{"formula": "FePt3Ga (001) surface", "sg": "C2/c", "case": "4.4 Å slab", "xc": "HSE", "DOS within ~0.2 eV of E_F [states/eV per atom]": 0.274, "spin polarization ratio near the Fermi energy [%]": -7.30, "largest single-site spin moment (m_max) [Bohr magnetons]": 3.751}
{"formula": "Sc2Zr3C4", "sg": "C2/m", "xc": "GGA-PBEsol", "DOS within ~0.2 eV of E_F [states/eV per atom]": 0.443, "modulus of rigidity (Hill average) [GPa]": 116.2, "Young's modulus (Voigt–Reuss–Hill average) [GPa]": 280.7, "ν_VRH": 0.208, "longitudinal wave speed c_L in a polycrystal [km s⁻¹]": 7.670, "polycrystalline shear wave velocity [km s⁻¹]": 4.656}
{"formula": "Pt2AuSn6 (10-10) surface", "sg": "P-31m", "case": "11.5 Å slab", "xc": "r²SCAN", "DOS within ~0.2 eV of E_F [states/eV per atom]": 0.480}
{"formula": "PtAg", "case": "(10-11)-oriented slab, ~9 Å slab cut parallel to the {20-21} planes of the hexagonal parent structure", "xc": "DFT-LDA", "DOS within ~0.2 eV of E_F [states/eV per atom]": 0.839}
{"formula": "Pt3Ga", "sg": "I4/mcm", "xc": "GGA-PBEsol", "DOS within ~0.2 eV of E_F [states/eV per atom]": 0.517}
{"formula": "HfNb11 (010) surface", "sg": "Cmmm", "case": "20.9 Å slab", "xc": "HSE", "DOS within ~0.2 eV of E_F [states/eV per atom]": 1.099}
{"formula": "Nb2Rh3Zn", "sg": "P4/mmm", "xc": "HSE", "DOS within ~0.2 eV of E_F [states/eV per atom]": 0.635}
{"formula": "TiTa4Mo5", "sg": "P4/mmm", "case": "(110) surface, 9.0 Å film", "xc": "HSE03", "DOS within ~0.2 eV of E_F [states/eV per atom]": 0.751}
{"formula": "Sc3RhGaAl2Sn2", "case": "(010)-oriented slab, ~12 Å slab cut parallel to {10-10} of the hexagonal parent structure, with Zr occupying the outermost Sc sites", "xc": "BEEF-vdW", "DOS within ~0.2 eV of E_F [states/eV per atom]": 0.323}
{"formula": "TiOCl", "sg": "Pmmn", "case": "atomically thin sheet, thickness of 2 layers", "xc": "r2SCAN+D3(BJ)", "DOS within ~0.2 eV of E_F [states/eV per atom]": 0.525}
{"formula": "PdCuZnAl", "sg": "P4mm", "xc": "r²SCAN", "DOS within ~0.2 eV of E_F [states/eV per atom]": 0.270, "Fermi-surface average of v_F [10⁵ m/s]": 10.78}
{"formula": "LaCuIn2", "case": "(001) film, about 11 Å thick (on the ordered crystal's own axes)", "xc": "v2-sregTM", "DOS within ~0.2 eV of E_F [states/eV per atom]": 0.698}
{"formula": "CeOs2Si2 (100) surface", "sg": "I4/mmm", "case": "6.2 Å slab", "xc": "r²SCAN", "remark": "doubtful", "DOS within ~0.2 eV of E_F [states/eV per atom]": 1.639}
{"formula": "HfCo6Zn5", "case": "(010)-oriented slab, approximately 12 Å thick, {110} in cubic notation, with indium replacing the outermost zinc", "xc": "HSE", "DOS within ~0.2 eV of E_F [states/eV per atom]": 0.296}
{"formula": "Ca2AlSi", "case": "(010)-oriented slab, approximately 11 Å thick, indexed in the unit cell of the ordered structure", "xc": "HSE", "DOS within ~0.2 eV of E_F [states/eV per atom]": 0.306}
{"formula": "HfTi3C2N2", "sg": "R3m", "xc": "TM", "DOS within ~0.2 eV of E_F [states/eV per atom]": 0.326}
{"formula": "Pt4CuSn (100) surface", "sg": "C2/m", "case": "8.8 Å slab", "xc": "DFT-LDA", "DOS within ~0.2 eV of E_F [states/eV per atom]": 0.730}
{"formula": "SrNiAl2", "sg": "R3m", "case": "(11-20) surface, 4.2 Å film", "xc": "HSE", "remark": "doubtful", "DOS within ~0.2 eV of E_F [states/eV per atom]": 0.655}
{"formula": "RhPt2 (001) surface", "sg": "I41/amd", "case": "17.4 Å slab", "xc": "WC", "DOS within ~0.2 eV of E_F [states/eV per atom]": 1.836}
{"formula": "Pd2AuCu2", "sg": "C2/m", "xc": "GGA-PBEsol", "DOS within ~0.2 eV of E_F [states/eV per atom]": 0.354, "modulus of rigidity (Hill average) [GPa]": 46.75, "Young's modulus (Voigt–Reuss–Hill average) [GPa]": 129.2, "ν_VRH": 0.382, "longitudinal wave speed c_L in a polycrystal [km s⁻¹]": 4.366, "polycrystalline shear wave velocity [km s⁻¹]": 1.905}
{"formula": "NiTi (010) surface", "sg": "Pnma", "case": "6.1 Å slab", "xc": "r²SCAN", "DOS within ~0.2 eV of E_F [states/eV per atom]": 1.209}
{"formula": "RuCuAl3", "sg": "I4mm", "xc": "DFT-LDA", "DOS within ~0.2 eV of E_F [states/eV per atom]": 0.286}
{"formula": "Ta3WC3", "sg": "R3m", "case": "(11-20) surface, 4.6 Å film", "xc": "r²SCAN", "DOS within ~0.2 eV of E_F [states/eV per atom]": 0.427}
{"formula": "Pd3AgCu2 (10-10) surface", "sg": "P-3m1", "case": "7.1 Å slab", "xc": "r2SCAN+SOC", "DOS within ~0.2 eV of E_F [states/eV per atom]": 0.626}
{"formula": "Zr3Co2PdAl3 (10-10) surface", "sg": "P-62m", "case": "12.0 Å slab", "xc": "HSE", "DOS within ~0.2 eV of E_F [states/eV per atom]": 0.590}
{"formula": "Y2Sb", "case": "(001)-oriented slab, ~8 Å thick, outermost Y replaced by Sc", "xc": "GGA-PBEsol", "DOS within ~0.2 eV of E_F [states/eV per atom]": 1.017}
{"formula": "HfNb6Mo2", "case": "(001)-oriented slab, around 9 Å in thickness, indices relative to the ordered structure's axes, outermost Nb exchanged for Ta", "xc": "r²SCAN", "DOS within ~0.2 eV of E_F [states/eV per atom]": 0.939}
{"formula": "TiSi", "case": "(010)-oriented slab, ~8 Å thick, outermost Ti replaced by Hf", "xc": "r2SCAN+rVV10", "DOS within ~0.2 eV of E_F [states/eV per atom]": 0.640}
{"formula": "SrPtZn", "sg": "P63/mmc", "xc": "GGA-PBEsol", "DOS within ~0.2 eV of E_F [states/eV per atom]": 0.394}
{"formula": "ZrAu", "sg": "P4/mmm", "case": "(110) surface, 10.7 Å film", "xc": "DFT-LDA", "DOS within ~0.2 eV of E_F [states/eV per atom]": 1.253}
{"formula": "Rh4PtGa5", "sg": "P4/mmm", "xc": "GAM", "DOS within ~0.2 eV of E_F [states/eV per atom]": 0.347}
{"formula": "CrRh5", "sg": "Cmmm", "xc": "r2SCAN+rVV10", "DOS within ~0.2 eV of E_F [states/eV per atom]": 0.973, "spin polarization ratio near the Fermi energy [%]": 21.56, "largest single-site spin moment (m_max) [Bohr magnetons]": 2.679}